First-principles data

Nb3WNi4Si4 [No. 6], -1.6% biaxial strain in the (001) plane by PET-MAD-S 1.6 (machine-learned potential) => volume per atom 12.9 A^3/atom
Cs2YTa2O8 [No. 123] by DFT (r2SCAN) (remark: doubtful) => N(E) within ~0.4 eV of EF 0.380 states/eV per atom
YGaTe2H2 [No. 25] by DFT (r2SCAN) => theoretical band-gap energy 0.00 eV
Cu6SnSb [No. 25], +1.5% uniaxial strain along [001] by DFT (PBE) => volume per atom 14.9 A^3/atom
ScGe2SbS5 [No. 156] by DFT (LDA) => formation energy from the elements -0.86 eV/atom
W3Mo2Si10 [No. 69], +4.5% uniaxial strain along [100], other dimensions held by DFT (r2SCAN) => N(E) within ~0.4 eV of EF 0.101 states/eV per atom
GeSiCSn [Pmm2] by MS2 => theoretical band-gap energy 0.00 eV
SrZnOsO4 [I4mm] by DFT (r2SCAN) => N(E) within ~0.2 eV of EF 0.398 states/eV per atom
Mg4HfTiSe8 [No. 17] by MS2 => theoretical minimum direct band gap 0.974 eV
NbWSn2S8 [No. 8], +2% uniaxial strain along [100] by PBE+D3(BJ) => volume per atom 20.7 A^3/atom
WMoCuAl5 [No. 123], +0.8% biaxial strain in the (001) plane by DFT (PBE) (remark: doubtful) => strain perpendicular to the (001) plane -0.373 %
GeSi3C4 [No. 8] by DFT (r2SCAN) => N(E) within ~0.2 eV of EF 0.148 states/eV per atom
α-GeTe [R3m], -0.8% biaxial strain in the (0001) plane by PET-MAD-S 1.6 (machine-learned potential) (remark: without LO-TO splitting) => highest Γ-point phonon frequency 151 cm⁻¹; vs experiment: unstrained GeTe (rhombohedral, R3m): highest zone-centre phonon = 122 cm⁻¹ (A1 mode, Raman)
TaTiPd2Si4 [No. 6], at 2.5 GPa by DFT (PBE) => volume per atom 15.1 A^3/atom
IrAgCu [No. 44], at 3 GPa by DFT (PBEsol) => volume per atom 14.0 A^3/atom
ZrSnS4, sheet, +2% uniaxial strain in its plane, at right angles to a shortest lattice vector, other dimensions held by hybrid DFT (HSE06) => ionization potential 7.25 eV
ZrCuSi2 [No. 129], -3% biaxial strain in the (001) plane by DFT (r2SCAN) (remark: without LO-TO splitting) => highest Γ-point phonon frequency 376 cm⁻¹
Zr3HfO8 [No. 166] by DFT (PBEsol) => ρ 7.456 g/cm3, mean nearest-neighbor separation 2.183 Å, unit-cell parameter a 3.575 Å, cell parameter along the c axis 35.03 Å, mean distance between the hafnium site and the 8 closest atoms 2.178 Å
RbLiMgF4 [P4/mmm] by DFT (LDA) (remark: doubtful) => mh* (harmonic average over directions) 3.284 mₑ
PdAu2Sn2Sb [P-4m2] by r²SCAN+rVV10 => N(E) within ~0.2 eV of EF 0.381 states/eV per atom
Pb3Sn [No. 160] by SevenNet-l3i5 (machine-learned potential) (remark: without LO-TO splitting) => highest Γ-point phonon frequency 131 cm⁻¹
Zn2SnGeO6 [No. 146], -4.5% biaxial strain in the (0001) plane by DFT (PBE) => strain energy 55.88 meV per atom, ⟨σ∥⟩ (tension positive) -18.82 GPa
Cu3NbSe3S [No. 160], +2% biaxial strain in the (11-20) plane by PET-MAD-S 1.6 (machine-learned potential) => strain energy 3.744 meV per atom, ⟨σ∥⟩ (tension positive) 1.349 GPa
hexagonal tripotassium antimonide by DFT (PBE) => theoretical minimum direct band gap 0.396 eV; vs experiment: band gap = 1.1 eV (α)